Calculated properties

SrAg₂GeSi [I4mm], (100) slab, 4.4 Å film by HSE06 → density of states within about 0.2 eV of the Fermi energy 0.483 states/eV per atom